Calculations on the (01-15) PtCu$_2$Be$_8$Zn surface (No. 160) with r²SCAN yield a surface energy per unit area of 2.32 J/m2.
Calculations on ZnHfN$_2$ (No. 6) with r²SCAN yield a V/N of 12.5 Å³/atom.
With r²SCAN, we obtain for GdSiO$_3$ (No. 14) a V/N of 15.5 Å³/atom.
Calculations on the (111) CaAuH surface (No. 63) with r²SCAN yield a workfunction of 3.45 eV.
Calculations on L12 Ag3Au (Pm-3m) with r²SCAN yield a V/N of 17.3 Å³/atom.
Calculations on NaAlO2 (Cm) with r²SCAN yield a magnetic moment of 0.00 Bohr magnetons per atom.
With r²SCAN+rVV10, we obtain for Ca$_2$O(O$_2$) (No. 13) a ΔH$_f$ of -2.61 eV/atom.
Calculations on chromium dioxide (No. 205) with r²SCAN yield a G-modulus of 136 GPa and a Young's modulus of elasticity of 349 GPa.
Calculations on BaPbSeBrF (P4/nmm) with optB86b-vdW yield a theoretical density of 6.31 g/cm^3 and an energy relative to competing phases of 50 meV atom⁻¹.
With r²SCAN, we obtain for the (100) surface of NaSr4SiS4 (P-42m) a surface energy per unit area of 0.39 J/m2.
Calculations on GdSI (No. 59) with r²SCAN+rVV10 yield a site magnetic moment (max.) of 6.97 μ_B, a saturation magnetization of 0.00 T and an energy by which FM order is favored over the best competing order of -3 meV per magnetic atom.
Calculations on Ir$_2$TiAl (No. 139) with r²SCAN yield a ΔH$_f$ of -1.01 eV/atom.
With r²SCAN, we obtain for Pt$_2$Sc$_2$O$_7$ (No. 74) a magnetic moment of 0.00 Bohr magnetons per atom.
With HSE, we obtain for ordered Cs$_{0.5}$Li$_{0.5}$CaReO$_5$ (No. 4) a calculated lowest direct bandgap of 3.51 eV.
Calculations on Mg$_6$NiFeO$_8$ (No. 139) with r²SCANh yield a V/N of 9.3 Å³/atom.
With r²SCAN+rVV10, we obtain for Ru$_2$ZnSn (No. 194) a site magnetic moment (max.) of 1.02 μ_B, a saturation magnetization of 0.38 T, an abs(P(E$_F$)) of 2 % and an energy by which FM order is favored over the best competing order of 18 meV per magnetic atom.
With r²SCAN+rVV10, we obtain for the (001) surface of CHS3 (P21) an ionization potential (semilocal DFT) of 4.81 eV and a CBM depth below vacuum (semi-local functional) of 3.63 eV.
Calculations on the (211) La$_2$AlRuO$_6$ surface (No. 14) with r²SCAN yield a workfunction of 4.26 eV.
With r²SCAN, we obtain for ScRhO$_3$ (No. 155) a ΔH$_f$ of -2.33 eV/atom.
With r²SCAN+rVV10, we obtain for GdInGe$_{30}$Te$_{24}$Se$_8$ (No. 8) a V/N of 26.7 Å³/atom.
Calculations on Cu$_3$Au$_4$Al$_7$O$_{14}$ (No. 166) with r²SCAN yield a calculated energy gap of 1.04 eV.
Calculations on K$_2$La$_2$Ti$_3$O$_{10}$ (No. 139) with r²SCAN yield a theoretical density of 4.89 g/cm^3, an energy relative to competing phases of -5 meV atom⁻¹ and a cohesive energy of 6.38 eV/atom.
With r²SCAN+rVV10, we obtain for LiCa$_3$AlAs$_2$Se$_2$ (No. 10) a G-modulus of 40 GPa and a Young's modulus of elasticity of 97 GPa.
With r²SCAN, we obtain for the (100) ordered Ge$_{0.5}$Si$_{0.5}$B$_3$ surface (No. 74) a surface energy per unit area of 2.26 J/m2.